DFT results

Task: estimate the DFT-HSE06 result for Li5 P1 S1 (space group P4/mmm) (uniaxial ε_[001] = +1.6%, ε<sub>⊥</sub> = 0).
Answer: calculated smallest direct gap 2.894 eV